DFT results

orthorhombic NbHfC2 in Pmmn, no. 59, neutral vacant Nb site (Vac_Nb), supercell size: 32 atoms by GGA-PBE → mean outward shift of the defect site's first shell of neighbours 0.079 Å, largest shift of a host atom 0.108 Å
tetragonal LaSbTe in P4/nmm, no. 129, neutral antisite Sb on the Te sublattice (Sb_Te), supercell size: 24 atoms by GGA-PBEsol → mean outward shift of the defect site's first shell of neighbours 0.009 Å, largest shift of a host atom 0.032 Å
rhombohedral Ag4SrAsSb in R3m, no. 160, neutral vacant As site (Vac_As), supercell size: 28 atoms by GGA-PBEsol → mean outward shift of the defect site's first shell of neighbours -0.431 Å, largest shift of a host atom 2.008 Å
rhombohedral Pb2TlCsF6 in R3, no. 146, neutral vacant Pb site (Vac_Pb) (site 1 of 2), supercell size: 30 atoms by GGA-PBE → mean outward shift of the defect site's first shell of neighbours 0.509 Å, largest shift of a host atom 1.077 Å
rhombohedral AlFeLa2O6 in R-3, no. 148, neutral vacant Al site (Vac_Al), supercell size: 40 atoms by GGA-PBE (remark: not the ground state) → mean outward shift of the defect site's first shell of neighbours 0.210 Å, largest shift of a host atom 0.249 Å
trigonal NbTaN2 in P-3m1, no. 164, neutral vacant N site (Vac_N) (next to 6 Nb), supercell size: 32 atoms by GGA-PBEsol → mean outward shift of the defect site's first shell of neighbours -0.008 Å, largest shift of a host atom 0.029 Å
orthorhombic AuAgO in Cmme, no. 67, neutral antisite Au on the Ag sublattice (Au_Ag), supercell size: 24 atoms by GGA-PBEsol → mean outward shift of the defect site's first shell of neighbours -0.086 Å, largest shift of a host atom 0.232 Å
tetragonal RuO2 in P42/mnm, no. 136, neutral vacant Ru site (Vac_Ru), supercell size: 24 atoms by GGA-PBEsol → mean outward shift of the defect site's first shell of neighbours 0.187 Å, largest shift of a host atom 0.227 Å
calcite-type ZnCO3, neutral vacant C site (Vac_C), supercell size: 40 atoms by r²SCAN → mean outward shift of the defect site's first shell of neighbours -0.004 Å, largest shift of a host atom 0.047 Å
rhombohedral GeSi3 in R-3m, no. 166, neutral vacant Ge site (Vac_Ge), supercell size: 32 atoms by r²SCAN → mean outward shift of the defect site's first shell of neighbours 0.056 Å, largest shift of a host atom 0.107 Å
orthorhombic NbCu3Se2S2 in Cmm2, no. 35, neutral vacant Nb site (Vac_Nb), supercell size: 32 atoms by GGA-PBEsol → mean outward shift of the defect site's first shell of neighbours -0.133 Å, largest shift of a host atom 0.214 Å
tetragonal Al4CuRu in I422, no. 97, neutral vacant Ru site (Vac_Ru), supercell size: 24 atoms by GGA-PBEsol → mean outward shift of the defect site's first shell of neighbours -0.052 Å, largest shift of a host atom 0.075 Å